Al4Ta2Zr (I4/mmm, #139), (101)-oriented surface, 4.2 Å thin film by r2SCAN+SOC -> work function 4.54 eV
Hf2NbS8Sn (P2/m, #10), 2D form, 2 monolayers by r2SCAN+D3(BJ) -> work function 5.60 eV
ZrMo2B4 (Immm), (100) surface, 7.8 Å film by r2SCAN+D3(BJ)-ATM -> work function 4.31 eV
ScV2Ga4 (I4/mmm), (101) surface, 4.0 Å film by r2SCAN+D3(BJ)-ATM -> work function 4.69 eV
NbNi3, slab model of the (001) surface, thickness of about 14 Å, with substitution of the outermost Nb by Sb by DFT (r2SCAN) -> work function 4.51 eV
Sn3U (Pm-3m, #221), (111)-oriented surface, 10.5 Å thin film by DFT-PBEsol (remark: not the ground state; doubtful) -> work function 3.99 eV
TaW6 (R-3, #148), (10-10)-oriented surface, 3.4 Å thin film by DFT-PBEsol -> work function 4.70 eV
rutile molybdenum dioxide, (110)-oriented surface, 6.5 Å thin film by hybrid DFT (HSE06) -> work function 4.97 eV [observed: MoO2 (P21/c): work function 5.9 eV (photoemission spectroscopy)]
Co2AsTe2 (P63/mmc), sheet, 2 layers by rVV10 -> work function 4.78 eV
AsGeNiZr (P4/nmm, #129), (100)-oriented surface, 5.6 Å thin film by r2SCAN+rVV10 -> work function 4.55 eV
AuInSn2 (R3m, #160), (11-20)-oriented surface, 8.7 Å thin film by DFT (r2SCAN) -> work function 4.16 eV
Mo2Ti3, slab model of the (0001) surface, parent-cubic {111} orientation, with a thickness of about 9 Å by DFT-PBEsol -> work function 3.77 eV
Rh2Sr (P63/mmc, #194), (10-10)-oriented surface, 14.0 Å thin film by r2SCAN-L -> work function 2.54 eV
Ag3InZn3 (P63/m, #176), (0001)-oriented surface, 11.6 Å thin film by rev-vdW-DF2 -> work function 4.65 eV
ClHSc (R-3m, #166), 2D form, 3 monolayers by DFT (LDA) -> work function 4.12 eV
L12 NbRu3, (311)-oriented surface, 3.5 Å thin film by hybrid DFT (HSE06) -> work function 4.13 eV
CuSn2, (001) film, about 12 Å thick by hybrid DFT (HSE06) -> work function 4.53 eV
MoPt (P4/mmm, #123), (101)-oriented surface, 4.5 Å thin film by hybrid DFT (HSE06) -> work function 5.10 eV
AuHfPd2 (P4/mmm, #123), (110)-oriented surface, 12.1 Å thin film by TM -> work function 4.65 eV
Mg3Y2Au4 (P-3m1), (10-10) surface, 8.2 Å film by MS0 -> work function 3.43 eV
CHfNbSn, slab model of the (10-10) surface, thickness of about 8 Å, with substitution of the outermost Sn by Al by DFT-PBEsol -> work function 3.85 eV
VNi3, (10-10) film, about 8 Å thick, with Co for the outermost Ni by DFT (r2SCAN) (remark: doubtful) -> work function 4.88 eV
N2TaW (P3m1, #156), (11-20)-oriented surface, 6.0 Å thin film by HSE03 -> work function 3.92 eV
Ni2SnZr (Fm-3m, #225), (110)-oriented surface, 4.4 Å thin film by DFT (LDA) -> work function 4.05 eV
Cr2MnO8Ta, slab model of the (010) surface, ca. 10 Å thick, in the ordered crystal's own setting by DFT (r2SCAN) (remark: not the ground state) -> work function 6.69 eV
NiAl5 (P4/mmm), (110) surface, 9.9 Å film by DFT (LDA) -> work function 4.51 eV
CaLa2Pt2 (P4/mbm, #127), (100)-oriented surface, 4.0 Å thin film by MS-B86bl -> work function 1.94 eV
Au3Ag2In2 (C2/m), (100) surface, 5.9 Å film by BEEF-vdW -> work function 4.35 eV
TiAg4 (I4/m), (100) surface, 9.6 Å film by vdW-DF-cx -> work function 4.23 eV
O3ScV (R-3, #148), (10-11)-oriented surface, 8.5 Å thin film by AM05 -> work function 2.59 eV
PtS6Ta2 (C2/m, #12), 2D form, 2 monolayers by HSE06+D3(BJ) -> work function 5.74 eV
Hf4Rh5Sc (P4/mmm, #123), (110)-oriented surface, 9.2 Å thin film by DFT-PBEsol -> work function 4.08 eV